| Formula | Symmetry | Case | Functional | Remark | Result |
|---|---|---|---|---|---|
| In2Al5As4Sb3 | R3m | - | SOGGA | - | energy of formation -0.14 eV/atom |
| ZrV2SnSe8 | P-3m1 | no spin | rev-vdW-DF2 | - | volume 22.5 Å³/atom |
| Sr2SbTaO6 | R-3 | at 6 GPa | WC | - | theoretical smallest direct gap 1.390 eV |
| monoclinic O2 S1 | P2_1 | P = 1 GPa | HSE06+D3 | - | theoretical band gap 4.11 eV |
| orthorhombic Ni-Cu-Al compound Ni6Cu5Al | Immm | - | PET-OMat-S (machine-learned potential) | - | bulk modulus 174 GPa |
| hexagonal sodium beryllium arsenide NaBeAs | P6_3/mmc | under biaxial strain of -1% in the (10-10) plane | HSE06 hybrid DFT | - | theoretical smallest direct gap 2.225 eV |
| tetragonal Fe-Ga-Al compound Fe5GaAl2 | I4/mmm | - | TM | - | net moment 0.53 μB/atom |
| tetragonal Fe-Pb compound Fe7Pb | I4/mmm | - | DFT (PBEsol) | - | energy of formation 0.21 eV/atom |
| Sr2Ni4CuSb3 | P-4m2 | - | SevenNet-l3i5 (machine-learned potential) | - | lowest optical phonon at the zone centre (negative if imaginary) -41.12 cm⁻¹ |
| orthorhombic O1 Si1 Ti3 | Cmcm | - | DFT (PBEsol) | without LO-TO splitting | top optical phonon 526 cm-1 |
| infinite-layer SrCuO2 | - | -1.5% uniaxial deformation along [001] | DFT (PBEsol) | - | density of states within about 0.2 eV of the Fermi level 0.182 states/eV per atom; mean Fermi velocity 6.645 10⁵ m/s; energy relative to the unstrained cell 1.695 meV/atom; uniaxial stress, positive in tension -2.502 GPa |
| HfIrSi | P-62m | - | MACE-MPA-0 (machine-learned potential) | - | energy of formation -1.04 eV/atom |